Computed values

Task: estimate the r2SCAN+rVV10 result for the Mo/o-Hf₀.₅Zr₀.₅O₂/Mo stack in short circuit ((001)-oriented Pca2_1 film, (110)-oriented metal) (8 cation planes thick, ordered alloy, bcc Mo strained to fit the film, abrupt single-domain model, polarization counted from cubic fluorite, with La in place of all the outermost cations and 1/2 O removed for each outermost cation at its top interface, polarized away from the top interface, at the interface that the polarization points toward) (remark: not checked against measurements; the film reconstructed here).
Answer: O(film)–Mo(electrode) contacts per unit interface area 12.6 per nm², d_min(O_film–Mo_electrode) 2.09 Å, ⟨d⟩ of O(film)–Mo(electrode) contacts 2.18 Å, Zr(film)–Mo(electrode) contacts per unit interface area 13.9 per nm², d_min(Zr_film–Mo_electrode) 2.79 Å and ⟨d⟩ of Zr(film)–Mo(electrode) contacts 3.17 Å

Task: estimate the r2SCAN+rVV10 result for a shorted capacitor of monoclinic (P21/c) HfO2 (001) between Mo(110) electrodes (8 cation planes thick, clamped to the polar phase's lattice, twofold axis a along the polar phase's long axis, bcc Mo strained to fit the film, abrupt single-domain model, at the narrower of its two interfaces) (remark: not checked against measurements).
Answer: O(film)–Mo(electrode) contacts per unit interface area 12.7 per nm², d_min(O_film–Mo_electrode) 2.09 Å, ⟨d⟩ of O(film)–Mo(electrode) contacts 2.22 Å, Hf(film)–Mo(electrode) contacts per unit interface area 25.5 per nm², d_min(Hf_film–Mo_electrode) 2.81 Å and ⟨d⟩ of Hf(film)–Mo(electrode) contacts 3.36 Å